{"compound": "Al1 Ga1 N2", "space_group": "Pmc2₁", "method": "WC", "computed smallest valence-to-conduction band gap at the same k-point [eV]": 3.037}
{"compound": "4H-SnS₂", "space_group": "P6₃mc", "system": "strained +3.38% in shear between [11̄00] and [0001]", "method": "DD-r²SCANH", "computed smallest valence-to-conduction band gap at the same k-point [eV]": 2.609, "measured": "unstrained SnS2 (CdI2 type, P-3m1): smallest direct gap 2.88 eV (single crystal, forbidden direct transitions, optical absorption)"}
{"compound": "Mg2 N2 Zn1", "space_group": "I4/mmm", "method": "HISS+SOC", "computed smallest valence-to-conduction band gap at the same k-point [eV]": 1.817}
{"compound": "Ga3AlN3Sb", "space_group": "Cm", "system": "on the lattice of In3AlN3Sb", "method": "HSE12s+SOC", "remark": "doubtful", "computed smallest valence-to-conduction band gap at the same k-point [eV]": 0.545}
{"compound": "Ag2 Ba1 F8 Ti1", "space_group": "P2/m", "system": "(100) biaxial strain, ε∥ = +1.5%, ε⊥ = 0", "method": "r2SCAN", "computed smallest valence-to-conduction band gap at the same k-point [eV]": 2.402}
{"compound": "Be1 Te4 Zn3", "space_group": "R3m", "system": "strained +2.25% in shear between [11̄00] and [0001]", "method": "PBEsol", "computed smallest valence-to-conduction band gap at the same k-point [eV]": 1.565}
{"compound": "SrMgO2", "space_group": "P4/nmm", "method": "DD-PBE0", "computed smallest valence-to-conduction band gap at the same k-point [eV]": 6.228}
{"compound": "half-Heusler TiPtGe", "method": "WC", "computed smallest valence-to-conduction band gap at the same k-point [eV]": 1.778}